[PBE+U] cuprous chromite in #12, at 20 GPa: net magnetic moment = 0.00 μB per atom